product complex of the gas-phase reaction MoO2(acac)2 + Si(NH2)3 → MoO(acac)2 + Si(O)(NH2)3, doublet; second reactant: a molecular model of a K centre, which is a threefold Si with an unpaired electron; surface modeled: silicon nitride; acac: acetylacetonate
functional: ωB97X-V
overall charge on the first reactant's atoms by Hirshfeld (stockholder) partitioning: -0.11 e
net spin population on the first reactant fragment: 0.98